Simulation summary

* Pd₂Se₂IBr₃ (Pm, no. 6), constrained to the Pd₂Te₂IBr₃ lattice: r²SCAN+rVV10 mean nearest-neighbor separation 2.612 Å, average distance from the Se site to its first coordination shell 2.617 Å
* WNbMoAl (P4mm): AM05 average volume per atom 15.8 Å³ per atom
* In₂Ga₂AlP₅ (Imm2, no. 44): r²SCAN effective mass of electrons 0.16 mₑ
* C₃BrN (P2₁/m, no. 11): r²SCAN+D3(BJ) (remark: doubtful: it relaxed to a cell whose proportions differ from the given one's by over 8%; without LO-TO splitting) top zone-centre optical mode 2309 cm⁻¹